Relaxed structures from a DFT study of a recoiling C atom in SiC (P63mc); 4H polytype, on one of the polytype's inequivalent sites, bonded to 4 Si, 192-atom cell at 0 K, 45° from pointing at a bonded neighbour, on a line that passes 0.9 Å from the Si atom 4.3 Å ahead

They can include metastable forms, forms that only their symmetry keeps from distorting, and reference structures, such as a clean host or a free molecule. Many lattices were held, and may come from another functional. Learned potentials proposed many of the starting structures, and made any amorphous part.

A supercell after a recoil (96 C and 96 Si atoms), relaxed in r2SCAN:
192
Lattice="-9.2314 0 10.075 9.2314 0 10.075 9.2314 10.6595 0" pbc="T T T"
C 6.127 5.331 1.948
C 7.642 7.985 1.942
C 9.132 10.645 1.892
C 1.552 2.555 2.001
C 3.049 5.315 1.958
Si -0.106 1.755 2.474
Si 1.537 4.393 2.6
Si 4.6 4.449 2.59
Si 6.112 7.101 2.58
Si 7.63 9.748 2.596
Si 3.225 1.699 2.679
C -0.455 1.603 4.286
C 10.784 9.769 4.326
C 3.222 1.818 4.535
C 7.67 4.448 4.48
C 1.552 4.508 4.488
C 4.609 4.455 4.487
C 3.052 7.135 4.475
C 6.109 7.089 4.474
C 9.194 7.104 4.468
C 7.624 9.694 4.49
C 4.572 9.774 4.477
C 0.738 1.621 4.991
Si 10.742 8.007 5.049
Si 3.032 0.027 5.101
Si -1.704 2.696 5.079
Si 4.703 2.695 5.138
Si -0.035 5.327 5.102
Si 6.135 5.337 5.108
Si 9.204 5.336 5.103
Si 3.09 5.386 5.108
Si 4.589 8.005 5.097
Si 7.64 7.961 5.105
Si 6.113 10.645 5.108
Si 9.198 10.597 5.081
Si 1.88 2.876 5.262
C -3.14 0.002 7.007
C 3.02 0.009 6.987
C 6.113 0.007 6.997
C -1.57 2.661 6.965
C 4.612 2.683 7.019
C 7.669 2.675 6.997
C -0.042 5.332 6.981
C 3.064 5.348 7
C 6.126 5.338 6.999
C 9.198 5.332 6.995
C 1.49 7.987 6.974
C 4.582 8.003 6.984
C 7.647 7.983 6.997
C 10.725 8.011 6.96
C 9.163 10.634 6.999
C 3.019 10.652 6.987
C 1.565 2.729 7.105
Si -1.591 0.876 7.614
Si 1.482 0.893 7.601
Si 4.571 0.895 7.623
Si 7.646 0.894 7.615
Si -3.119 3.546 7.622
Si -0.035 3.566 7.62
Si 6.138 3.569 7.636
Si 9.206 3.555 7.631
Si -1.582 6.217 7.615
Si 1.502 6.213 7.611
Si 4.593 6.239 7.633
Si 7.661 6.218 7.632
Si 10.733 6.228 7.612
Si 3.028 8.872 7.6
Si 6.115 8.884 7.627
Si 9.18 8.875 7.624
Si 12.258 8.89 7.615
Si -4.693 0.866 7.661
Si 3.097 3.593 7.691
C -7.791 0.884 9.486
C -1.6 0.888 9.514
C 1.486 0.89 9.509
C 4.562 0.892 9.52
C 7.62 0.894 9.497
C -3.125 3.534 9.514
C -0.048 3.547 9.511
C 9.202 3.544 9.532
C 6.112 3.572 9.519
C -1.584 6.209 9.507
C 1.491 6.186 9.497
C 4.579 6.239 9.532
C 7.66 6.215 9.528
C 10.734 6.216 9.514
C 13.806 6.21 9.518
C 3.007 8.832 9.476
C -0.056 8.867 9.492
C 6.109 8.885 9.524
C 9.188 8.877 9.52
C 12.261 8.881 9.514
C 15.337 8.881 9.513
C -4.741 0.836 9.606
C 3.058 3.57 9.559
Si -0.05 0.001 10.135
Si 3.023 0.002 10.136
Si -1.58 2.66 10.138
Si 1.5 2.667 10.135
Si 7.637 2.674 10.114
Si -3.12 5.319 10.136
Si -0.047 5.318 10.133
Si 6.113 5.346 10.148
Si 9.201 5.323 10.145
Si 12.27 5.322 10.143
Si -1.591 7.986 10.131
Si 1.475 7.951 10.104
Si 4.559 8.024 10.147
Si 7.65 7.995 10.143
Si 10.726 7.992 10.14
Si 13.801 7.991 10.136
Si 18.372 10.649 10.095
Si 15.329 10.658 10.138
Si -4.666 2.643 10.158
Si 10.737 2.634 10.158
Si 4.584 2.67 10.154
Si 3.044 5.345 10.155
Si 2.853 10.547 10.197
Si 6.092 10.656 10.158
C -3.078 0.027 12.039
C -0.033 0.005 12.026
C 3.034 0.001 12.027
C -4.598 2.688 12.034
C -1.549 2.679 12.025
C 1.507 2.676 12.024
C 4.573 2.674 12.035
C 7.614 2.686 11.983
C -0.04 5.326 12.021
C 9.214 5.298 12.038
C 3.044 5.356 12.036
C 6.098 5.37 12.034
C 1.47 7.948 11.98
C 7.652 7.996 12.03
C 10.727 7.988 12.029
C 13.804 7.99 12.025
C 4.521 8.121 12.039
C 15.334 10.656 12.028
Si 1.491 9.761 12.431
Si 7.645 4.455 12.649
Si -0.056 7.097 12.649
Si -3.063 1.801 12.665
Si -0.023 1.784 12.657
Si 3.036 1.781 12.658
Si 6.094 1.774 12.655
Si -1.566 4.446 12.658
Si 1.504 4.455 12.657
Si 4.572 4.454 12.665
Si 3.027 7.14 12.654
Si 9.195 7.092 12.659
Si 12.269 7.102 12.656
Si 6.085 7.165 12.663
Si 7.67 9.773 12.664
Si 10.73 9.77 12.655
Si 13.8 9.77 12.658
Si 4.577 9.966 12.745
C 7.648 4.455 14.544
C 3.048 7.111 14.547
C 9.188 7.101 14.549
C 10.728 9.771 14.549
C -3.043 1.785 14.561
C -0.02 1.78 14.552
C 3.019 1.776 14.554
C 6.039 1.771 14.55
C 1.506 4.448 14.553
C 4.574 4.44 14.562
C 6.105 7.121 14.553
C 4.596 9.793 14.607
C 7.661 9.771 14.555
Si -3.095 0.009 15.194
Si -0.036 0.002 15.171
Si -1.533 2.676 15.184
Si 1.502 2.671 15.177
Si 4.536 2.659 15.19
Si 3.041 5.337 15.178
Si 6.105 5.345 15.175
Si 4.575 8.009 15.183
Si 7.651 7.996 15.172
Si 10.727 7.995 15.167
Si 12.265 10.658 15.173
C 1.502 2.668 17.064
C 4.566 2.651 17.089
C 3.039 5.33 17.069
C 6.112 5.327 17.062
C 4.57 7.997 17.07
C 7.643 7.992 17.057
C 9.18 10.658 17.055
Si 1.484 0.887 17.681
Si 3.034 3.551 17.71
Si 4.574 6.219 17.699
Si 6.108 8.885 17.694
Si 9.182 8.876 17.678
C 3.032 3.539 19.609

A supercell after a recoil (96 C and 96 Si atoms), relaxed in r2SCAN:
192
Lattice="-9.2314 0 10.075 9.2314 0 10.075 9.2314 10.6595 0" pbc="T T T"
C -0.092 0.065 1.916
C 1.621 2.562 1.934
C 3.05 5.312 1.963
C 6.131 5.344 1.951
C 7.651 8.021 1.957
Si -0.073 1.907 2.384
Si 1.537 4.369 2.597
Si 4.604 4.452 2.59
Si 6.122 7.121 2.582
Si 7.654 9.811 2.596
Si 3.251 1.674 2.652
C -0.426 2.207 4.101
C 10.818 9.766 4.382
C 3.247 1.778 4.517
C 1.544 4.404 4.49
C 4.617 4.453 4.485
C 7.67 4.455 4.477
C 3.047 7.101 4.483
C 6.127 7.124 4.478
C 9.197 7.127 4.474
C 4.576 9.768 4.482
C 7.675 9.811 4.508
C 0.479 1.512 4.814
Si -3.137 0.014 5.118
Si 3.093 0.005 5.112
Si -1.831 2.73 5.067
Si 4.703 2.684 5.124
Si -0.044 5.282 5.087
Si 3.069 5.331 5.106
Si 9.197 5.347 5.103
Si 6.139 5.35 5.103
Si 4.58 7.997 5.103
Si 7.658 8.007 5.113
Si 10.76 7.993 5.07
Si 1.797 2.674 5.157
Si 9.27 10.491 5.239
C -1.59 2.641 6.947
C -3.138 0 7.013
C 6.121 0.001 6.995
C 1.543 2.661 7.027
C 4.606 2.672 7.003
C 7.664 2.677 6.992
C -0.045 5.311 6.972
C 3.05 5.33 6.994
C 6.121 5.343 6.989
C 9.194 5.336 6.993
C 1.487 7.981 6.978
C 4.577 7.998 6.988
C 7.652 7.992 7.005
C 10.733 7.996 6.981
C 3.02 10.65 6.984
C 12.272 10.655 7.001
C 9.203 10.591 7.091
Si -1.587 0.869 7.623
Si 4.585 0.891 7.626
Si 7.65 0.893 7.61
Si -3.128 3.541 7.62
Si -0.038 3.537 7.586
Si 3.068 3.564 7.647
Si 6.124 3.572 7.617
Si 9.202 3.557 7.624
Si -1.582 6.208 7.612
Si 1.494 6.202 7.605
Si 4.58 6.229 7.628
Si 7.655 6.217 7.631
Si 10.735 6.217 7.622
Si 3.023 8.871 7.602
Si 6.11 8.88 7.633
Si 12.268 8.878 7.631
Si -4.696 0.867 7.664
Si 1.511 0.874 7.651
Si 9.193 8.838 7.679
C -7.789 0.891 9.47
C -1.593 0.884 9.518
C 1.496 0.886 9.536
C 4.565 0.893 9.522
C 7.618 0.899 9.488
C -3.12 3.538 9.512
C -0.046 3.542 9.49
C 9.2 3.544 9.52
C 3.038 3.565 9.528
C 6.089 3.584 9.489
C -1.584 6.216 9.509
C 1.483 6.198 9.495
C 4.568 6.242 9.524
C 7.654 6.212 9.527
C 10.734 6.209 9.521
C 13.805 6.213 9.523
C 3.004 8.843 9.482
C -0.057 8.885 9.501
C 6.11 8.883 9.528
C 12.262 8.878 9.527
C 15.337 8.884 9.517
C -4.736 0.84 9.608
C 9.19 8.856 9.557
Si 6.101 0.004 10.139
Si 9.144 0.014 10.103
Si 10.76 2.643 10.124
Si -1.574 2.663 10.133
Si 1.495 2.671 10.136
Si 4.569 2.677 10.138
Si 7.61 2.688 10.077
Si -3.118 5.325 10.138
Si -0.049 5.321 10.125
Si 3.032 5.345 10.14
Si 6.1 5.349 10.14
Si 9.197 5.316 10.146
Si 12.272 5.319 10.148
Si -1.587 7.998 10.138
Si 1.472 7.965 10.111
Si 4.554 8.026 10.146
Si 13.804 7.991 10.145
Si 9.186 10.651 10.147
Si -4.659 2.649 10.156
Si 7.646 7.984 10.158
Si 10.732 7.979 10.16
Si 2.849 10.564 10.195
Si 6.097 10.655 10.161
Si 12.265 10.658 10.151
C 7.558 2.711 11.915
C -3.059 0.028 12.039
C -0.026 0.002 12.034
C 3.037 0.002 12.037
C 6.101 0.006 12.033
C -4.579 2.689 12.033
C -1.54 2.687 12.02
C 1.5 2.685 12.022
C 4.551 2.686 12.02
C -0.042 5.341 12.016
C 9.212 5.287 12.037
C 3.032 5.367 12.025
C 6.082 5.38 12.025
C 1.469 7.982 11.995
C 7.652 7.989 12.04
C 10.733 7.98 12.043
C 13.806 7.994 12.033
C 4.521 8.126 12.037
Si 1.481 9.805 12.446
Si 6.078 1.788 12.635
Si 7.627 4.455 12.638
Si -3.049 1.804 12.662
Si -0.022 1.786 12.656
Si 3.025 1.788 12.654
Si -1.563 4.455 12.655
Si 1.497 4.465 12.653
Si 4.559 4.463 12.656
Si -0.053 7.118 12.651
Si 9.197 7.079 12.664
Si 12.274 7.093 12.665
Si 3.025 7.152 12.652
Si 6.079 7.167 12.664
Si 7.678 9.768 12.668
Si 10.736 9.764 12.662
Si 13.804 9.772 12.664
Si 4.595 9.969 12.74
C -0.027 1.778 14.55
C 2.988 1.773 14.548
C 5.965 1.77 14.536
C 1.493 4.456 14.549
C 7.581 4.495 14.54
C 3.052 7.11 14.547
C -3.034 1.782 14.557
C 4.549 4.444 14.557
C 6.097 7.131 14.554
C 9.193 7.074 14.551
C 4.624 9.781 14.605
C 7.672 9.761 14.556
C 10.731 9.757 14.553
Si -3.075 0.006 15.194
Si -1.535 2.678 15.18
Si 1.485 2.674 15.172
Si 4.491 2.663 15.187
Si 3.028 5.337 15.175
Si 6.07 5.365 15.176
Si 4.581 8.007 15.187
Si 7.658 7.982 15.173
Si 10.727 7.976 15.169
Si 9.2 10.656 15.169
Si 12.261 10.655 15.172
C 4.557 2.649 17.085
C 1.497 2.67 17.058
C 3.036 5.329 17.066
C 6.104 5.325 17.065
C 4.574 7.992 17.075
C 7.648 7.986 17.059
C 9.182 10.656 17.05
Si 1.483 0.887 17.671
Si 3.033 3.554 17.701
Si 4.571 6.216 17.705
Si 6.113 8.88 17.697
Si 9.183 8.877 17.682
C 3.047 3.548 19.589
